DFT results

Formula	System	Theory	Remark	Result
amorphous SiO2 with 4.1 OH per nm²	reaction O-H* + O-SiH2Me* → (O)2SiHMe* + H2 (later ligand exchange; following O-H* + SiH3Me → O-SiH2Me* + H2; the grafted Si is bonded to one O of the surface), 1.45 nm² cell	r2SCAN+rVV10	one patch of a glass that a learned potential made	zero-point correction to the activation barrier -0.15 eV; ΔZPE of reaction (to separated products) -0.21 eV
Ge(100)-(2×1), with one H on each dimer atom	reaction Ge-H* + Zr(NMe2)4 → Ge-NMe2* + ZrH(NMe2)3 (ligand's swap with surface hydrogen), 1.28 nm² cell	r2SCAN+rVV10	-	ΔE_ZPE of the intrinsic activation barrier (adsorbed state → TS) 0.01 eV; zero-point vibrational energy (ZPVE) correction to the TS energy, relative to the separated reactants 0.02 eV; zero-point energy correction to the adsorption energy before reaction 0.01 eV; ZPE(separated products) − ZPE(separated reactants) -0.01 eV
β-Si3N4(0001) surface with 6.0 NH2/nm² and 6.0 NH/nm²	reaction N-H* + N-Ta(NMe2)4* → (N)2Ta(NMe2)3* + HNMe2 (later ligand exchange; following N-H* + Ta(NMe2)5 → N-Ta(NMe2)4* + HNMe2; the grafted Ta is bonded to one NH of the surface), cell area 1.50 nm²	r2SCAN+rVV10	-	zero-point correction to the activation barrier -0.11 eV